Computed values

[HISS] cubic scandia, Mg on the Sc site (Mg_Sc), 6-fold O-coordinated Sc site, mean distance 2.12 Å, total magnetic moment 2 μB for q = +1 and 1 μB for q = 0 (remark: the same atoms are lower as another defect; such values missed their lab check): vertical emission energy if radiative (electron capture at charge +1) = 4.06 eV, vertical photoionization energy (hole release from charge +1) = 2.59 eV
[r2SCAN+rVV10//rev-vdW-DF2] conversion of adsorbed Ru(C2H5)Cl(CO)3 and adsorbed hydrogen into adsorbed RuCl(CO)3 and adsorbed C2H6 on Al/Ru-terminated RuAl(110) (remark: this method puts whole depositions too far uphill; a ligand is bound by another atom than usual; the slab's lower magnetic state isn't used): reaction energy (each species adsorbed separately) = 0.05 eV